Simulation summary

Ti2VO5 (Cmcm)
functional: r2SCAN+U
theoretical density: 4.05 g/cm^3
ΔE vs. competing phases: 31 meV atom⁻¹
density of states at the Fermi level: 0.13 per eV per atom